Computed values

With PBEsol, we obtain for orthorhombic MnFeNi2P2 (Pmn2_1) a volume of 10.6 Å³/atom. With optB86b-vdW, we obtain for cubic technetium(IV) oxide (Fm-3m) a volume of 9.4 Å³/atom. With PBEsol, we obtain for rhombohedral Sc3InN4 (R-3m) (ε_biax = -3% in the (0001) plane) (remark: doubtful) an energy relative to the unstrained cell of 32.95 meV/atom. Calculations on monoclinic WMo3S3Te5 (Pm) (ε_biax = -1.6% in the (001) plane) with r2SCAN (remark: doubtful) yield a mean electron effective mass of 0.55 m_e.